{"formula": "InGaZnO4 in a low-density amorphous state at 5.53 g/cm³", "case": "O atom (neighbours Ga at 2.00 Å (which has 5 O), In at 2.11 Å (4 O), Zn at 2.14 Å (4 O), In at 2.26 Å (5 O); 2.76 Å from the defect) at an O vacancy (charge +2; the missing O was bonded to 2 In, 1 Ga and 1 Zn; nearest metals Ga at 2.0 Å, Zn at 2.0 Å, In at 2.2 Å, In at 2.7 Å and In at 2.8 Å), broadening of 1 eV, energy axis shifted so the ZnO peak matches experiment", "xc": "LAK with a full core hole on r²SCAN geometries", "remark": "such values missed their lab check; a learned potential made the glass", "onset of the O K-edge absorption (where the cross-section reaches 0.25 Mb) [eV]": 531.33, "centroid of the O K-edge absorption (over 528 to 548 eV) [eV]": 538.22, "peak energy of the O K-edge absorption (1st of 4 peaks) [eV]": 532.3, "peak energy of the O K-edge absorption (2nd of 4 peaks) [eV]": 534.4, "peak energy of the O K-edge absorption (3rd of 4 peaks) [eV]": 538.2, "peak energy of the O K-edge absorption (4th of 4 peaks) [eV]": 542.5}